Ba<sub>3</sub>NSe in #15 by r2SCAN+rVV10 -> C44 9.3 GPa, C55 13.7 GPa, C66 13.1 GPa, C15 -2.2 GPa, C25 -1.3 GPa, C35 -7.3 GPa
Sc<sub>3</sub>Pd<sub>2</sub>Ag<sub>3</sub> in #189 by r2SCAN -> density of states at the Fermi level 0.74 per eV per atom
Mg3AuN in Pm-3m by r2SCAN -> E<sub>f</sub> -0.66 eV/atom
Mg<sub>7</sub>Pt<sub>2</sub>Au<sub>2</sub> in #44 by r2SCAN -> Bader volume averaged over Mg sites 6.3 Å³, Bader volume averaged over Pt sites 41.9 Å³, Bader volume averaged over Au sites 35.8 Å³
La<sub>8</sub>RhPd<sub>5</sub> in #82 by r2SCAN -> computed band gap 0.00 eV
TlGdSe4 in P4/nbm by r2SCAN+rVV10 -> average volume per atom 26.8 Å^3/atom
MgPt<sub>2</sub>Zn<sub>5</sub> in #71 by r2SCAN -> zz component of the Mg electric-field-gradient tensor in its principal axis system 3.98 ×10²¹ V/m², Mg-site field-gradient asymmetry parameter 0.49, unsigned quadrupole coupling constant (QCC) of Mg 19.1 MHz, highest nuclear quadrupole resonance frequency of magnesium 5.50 MHz
Y2Au7Al12 in P-3 by r2SCAN -> unscreened plasma frequency 3.97 eV, root-mean-square Fermi velocity 5.99 ×10⁵ m/s, λ × ρ<sub>0</sub> 20.0 ×10⁻¹⁶ Ω m², lowest Drude plasma frequency 3.34 eV, Drude plasma energy (maximum over directions) 5.00 eV, product of resistivity and electron mean free path along the most favourable axis 13.6 ×10⁻¹⁶ Ω m²